Within r2SCAN with HSE06's shift, non-crystalline SiO2–CaO–B2O3 (67 mol% SiO2, 24.9 mol% CaO, 8.1 mol% B2O3) (remark: a learned potential made the glass) is found to have a calculated Tauc-plot optical bandgap of 6.795 eV and a refractive index (633 nm) of 1.543.

amorphous Si88Zr12 oxynitride with 72% N was studied in r2SCAN with HSE06's shift (remark: a learned potential made the glass), where its calculated Tauc-plot optical bandgap equals 3.912 eV and its refractive index (633 nm) equals 1.991.

Within r2SCAN with HSE06's shift, a-Si0.74Zr0.21B0.05O1.461N0.343 (remark: a learned potential made the glass) is found to have a calculated Tauc-plot optical bandgap of 4.544 eV and a refractive index (633 nm) of 1.730.

Within r2SCAN with HSE06's shift, non-crystalline Si32As24Se44 (at.%) (remark: a learned potential made the glass; this method failed a lab check: Tauc gap, between like materials) is found to have a calculated Tauc-plot optical bandgap of 2.034 eV.

Within r2SCAN with HSE06's shift, non-crystalline Al2O3–SiO2–Y2O3 (62.7 mol% Al2O3, 30.5 mol% SiO2, 6.8 mol% Y2O3) (remark: a learned potential made the glass) is found to have a calculated Tauc-plot optical bandgap of 6.086 eV and a refractive index (633 nm) of 1.672.

Within r2SCAN with HSE06's shift, non-crystalline Ge7Si31Te62 (at.%) (remark: a learned potential made the glass; this method failed a lab check: Tauc gap, between like materials) is found to have a calculated Tauc-plot optical bandgap of 1.117 eV.

Within r2SCAN with HSE06's shift, non-crystalline SiO2–Al2O3–P2O5 (74.2 mol% SiO2, 22.6 mol% Al2O3, 3.1 mol% P2O5) (remark: a learned potential made the glass) is found to have a calculated Tauc-plot optical bandgap of 6.451 eV and a refractive index (633 nm) of 1.522.

Within r2SCAN with HSE06's shift, non-crystalline Al2O3–B2O3–CaO (68.6 mol% Al2O3, 21.9 mol% B2O3, 9.5 mol% CaO) (remark: a learned potential made the glass) is found to have a calculated Tauc-plot optical bandgap of 5.985 eV and a refractive index (633 nm) of 1.637.

Within r2SCAN with HSE06's shift, non-crystalline Ge43Si17Se40 (at.%) (remark: a learned potential made the glass; this method failed a lab check: Tauc gap, between like materials) is found to have a calculated Tauc-plot optical bandgap of 0.829 eV.

Within r2SCAN with HSE06's shift, non-crystalline Ge14As17Se69 (at.%) (remark: a learned potential made the glass; this method failed a lab check: Tauc gap, between like materials) is found to have a calculated Tauc-plot optical bandgap of 1.739 eV.

non-crystalline Nb2O5–BaO–SiO2 (36.1 mol% Nb2O5, 36.7 mol% BaO, 27.2 mol% SiO2) was studied in r2SCAN with HSE06's shift (remark: a learned potential made the glass), where its calculated Tauc-plot optical bandgap equals 4.523 eV and its refractive index (633 nm) equals 1.902.

Within r2SCAN with HSE06's shift, non-crystalline Ga5Se81S14 (at.%) (remark: a learned potential made the glass; this method failed a lab check: Tauc gap, between like materials) is found to have a calculated Tauc-plot optical bandgap of 1.472 eV.

amorphous B38Si37Ca25 oxide was studied in r2SCAN with HSE06's shift (remark: a learned potential made the glass), where its calculated Tauc-plot optical bandgap equals 6.698 eV and its refractive index (633 nm) equals 1.547.

Within r2SCAN with HSE06's shift, non-crystalline Al0.74Zr0.26O0.8N0.55 (remark: a learned potential made the glass) is found to have a calculated Tauc-plot optical bandgap of 3.889 eV and a refractive index (633 nm) of 2.064.

non-crystalline HfO2–ZrO2–Ta2O5–Al2O3 (59.1 mol% HfO2, 27.3 mol% ZrO2, 8.5 mol% Ta2O5, 5.1 mol% Al2O3) was studied in r2SCAN with HSE06's shift (remark: a learned potential made the glass), where its calculated Tauc-plot optical bandgap equals 4.975 eV and its refractive index (633 nm) equals 2.107.

amorphous Zr44Ta28Mg15Y13 oxide was studied in r2SCAN with HSE06's shift (remark: a learned potential made the glass), where its calculated Tauc-plot optical bandgap equals 4.913 eV and its refractive index (633 nm) equals 2.101.